According to DFT-PBEsol, Ti5V3Al2N6 in P3m1 has a compression modulus of 220 GPa.
At the GFN1-xTB (tight binding) level, SnPb3Se4 in C2/m shows a compression modulus of 31 GPa.
According to MACE-MPA-0 (machine-learned potential), Rb3TaS2Se2 in Fmm2 has a compression modulus of 15 GPa.
At the DFT-PBEsol level, K2MgZrSe4 in P2/m shows a compression modulus of 42 GPa.
At the MACE-MPA-0 (machine-learned potential) level, Al3InO6 in Cm shows a compression modulus of 161 GPa.
At the DFT-PBEsol level, AgCuF3 in Pnma shows a compression modulus of 100 GPa.
At the PET-OMat-S (machine-learned potential) level, CsRbPtBi2 in Cmcm shows a compression modulus of 14 GPa.
At the PET-MAD-S 1.6 (machine-learned potential) level, VTa2NbC4 in R-3m shows a compression modulus of 236 GPa.